amorphous SiO2 with 4.1 OH per nm², carrying the product of O-H* + MoOCl4 → O-MoOCl3* + HCl, H2 adsorbed, 1.45 nm² cell; r2SCAN+rVV10 (remark: not checked against measurements; one patch of a glass that a learned potential made; the slab has a lower form); molecular adsorption energy (negative if bound) -0.02 eV